MACE-MPA-0 (machine-learned potential) predicts that ScYSeS in Pm, No. 6 has a transverse wave speed cT in a polycrystalline solid of 3.241 km s⁻¹ and a Debye temperature ΘD from the average sound velocity of 386.2 K.

PBEsol gives SnGeS4 in P21, No. 4 an enthalpy of formation of -0.27 eV/atom.

SOGGA gives AlRu in P4/mmm, No. 123 a density of states within about 0.4 eV of the Fermi energy of 0.750 states/eV per atom and a maximum zone-centre vibrational frequency of the computational cell of 370.5 cm-1.

r2SCAN gives HfCo2Si2 in I4/mmm, No. 139 (strained +3.6% in shear between [100] and [001]) a lowest optical phonon frequency at Γ (imaginary shown as negative) of 131.3 cm-1.

PBEsol predicts that ZrSiP2 in Pm, No. 6 has an enthalpy of formation of -0.86 eV/atom.

EAM (force field) gives TaWAu8 in Cmmm (remark: without LO-TO splitting) a top zone-centre optical mode of 137 cm-1.

r2SCAN+rVV10 predicts that 2H-WSe2 in P63/mmc, No. 194 (strained +4.5% in shear between [11-20] and [0001]) has a calculated bandgap energy of 1.12 eV. Experiment gives WSe2 (P63/mmc) a band gap of 1.2 eV (n-type).

SevenNet-0 (machine-learned potential) gives NiIrBaAs2 in I-4m2, No. 119 a mean atomic volume of 21.4 Å³/atom.

HSE06 predicts that In3Cu3SeS5 in P31m, No. 157 has an enthalpy of formation of -0.54 eV/atom.

AM05 predicts that BaCuBi in P-6m2 has a lowest optical phonon frequency at Γ (imaginary shown as negative) of 72.41 cm-1.

PBEsol gives Sn5C2Si3 in R3m, No. 160 a ρ of 5.247 g/cm³, an average distance from each atom to its closest neighbor of 2.365 angstrom, a lattice parameter a of 3.677 angstrom, a c of 56.91 angstrom and an average C-site bond length (4 nearest neighbors) of 2.212 angstrom.

MACE-MPA-0 (machine-learned potential) gives DyCa2O3 in P-3m1, No. 164 a stiffness matrix element C44 of 66.26 GPa, an isotropic Poisson ratio (VRH) of 0.232, a polycrystalline P-wave velocity of 5.993 km s⁻¹, a transverse wave speed cT in a polycrystalline solid of 3.542 km s⁻¹ and a Debye temperature ΘD from the average sound velocity of 479.1 K.